A Zn atom (bonded to 4 O; 3.66 Å from the defect) (the lower in coupling of 2 such) at interstitial H (charge -1; as H on metal; nearest metals Ga at 1.6 Å, Ga at 2.1 Å, Zn at 3.3 Å, In at 3.3 Å and Ga at 3.3 Å) in a-InGaZnO4 was studied in HSE06 on r²SCAN geometries (remark: such values missed their lab check; a learned potential made the glass; usually not the lowest form at this charge), where its C_Q (e²qQ/h) of ⁶⁷Zn equals -24.5 MHz.